DFT results

1. α-cristobalite SiO2(101) with a single-silanol density of 4.9 nm⁻², band of the Si-O stretch of O bonded to In and Si (one mode per cell) at the reacting site after the step O-H* + InMe3 → O-InMe2* + CH4, 1.6 nm² cell: PBEsol (remark: not checked against measurements; the product may have lower forms) IR band intensity per simulation cell (electric field along the surface normal) 160 km/mol
2. AlCo [Pm-3m], F trapped at a vacancy of Co, F next to 1 Co and 4 Al, including the vacancy's formation, F taken from F2 gas, removed Co referred to the pure element: PBEsol on rescaled r2SCAN geometries (remark: not checked against measurements; run without spin, though r2SCAN would give the crystal moments) dissolution energy neglecting zero-point vibrations -0.31 eV, heat of solution with the ZPE correction calculated in r2SCAN -0.30 eV
3. rutile TiO2, (100) film at -3% biaxial strain, space group Pnnm, the ideal rutile cell's axes: PBEsol (remark: not checked against measurements) cell length a 4.758 angstrom, lattice parameter b 4.455 angstrom, lattice parameter c 2.851 angstrom, V per formula unit 30.22 Å3
4. ZrO2:Ge (Pca2₁, Ge on 6.25% of cation sites), (001) film at -1% biaxial strain, one quasi-random Zr30Ge2O64 cell, lowest unconstrained path found for polarization reversal in 32 formula units: HSE06 on r2SCAN+rVV10 geometries (remark: not checked against measurements; the path passes a structure below both polar states) polarisation switching barrier 5.2 meV per formula unit
5. coherently strained In0.5Ga0.5As on InP(001), Ga atom (bonded to 4 As at 2.48 Å; 2.2 Å into the In0.5Ga0.5As from the interface) in a stack: r2SCAN ΔSCF on HSE06 geometries (remark: atoms' shifts narrowly missed their lab check; one small model of the interface; the alloy is an ordered stand-in) Ga 2p XPS peak shift toward higher binding energy from the average position inside the In0.5Ga0.5As 0.01 eV
6. gas-phase ion-pair formation e⁻ + AlH(NEtMe2) → Al(NEtMe2)⁺ + H⁻ + e⁻: ωB97M-V//ωB97X-D3(BJ) (remark: not checked against measurements) 0 K thermochemical threshold energy 6.81 eV
7. clean W(110) surface, reaction [C5H14NSi]* + SiH2I2 → I* + [C5H14NSi]SiH2I* at a full inhibitor layer of (dimethylamino)trimethylsilane (bound by SiMe3(NMe2) → SiC5H14N* + ½ H2; 2.0 per nm²), 1.48 nm² cell, gas at 10 Pa: transition-state theory on rev-vdW-DF2//r2SCAN+rVV10 (remark: not checked against measurements; with estimated vibrations) Arrhenius activation energy of the reaction from the adsorbed state at 400 °C 0.67 eV, base-10 logarithm of the unimolecular rate constant from the adsorbed state in s⁻¹ at 400 °C 7.9, log10 of the reaction probability per surface collision at 400 °C -7.1
8. gas-phase dissociative ionization e⁻ + i-C3F7OCH3 → CF3CF(O)CF3⁺ (rearranged) + CH3 + 2 e⁻, parent molecule: heptafluoroisopropyl methyl ether: PBE0-D3(BJ)//ωB97X-D3(BJ) 0 K thermochemical threshold energy 11.51 eV